Compound; Case; Method; Remark; Stable defect charge at EF − EV = 0, with EV that of a-InGa3Zn2O8 [e]; Stable charge state at the CBM of amorphous InGa3Zn2O8 [e]
oxygen vacancy near the a-Al2O3/a-InGa3Zn2O8 interface; z = 3.0 Å into a-Al2O3 (z = 0 at interface 1), bonding neighbors: 3 Al; HISS; "one site in one model; shallow levels aren't counted; a nearby site is lower; a lower state of another sort isn't counted; a lower structure may be missing"; 2; 0.00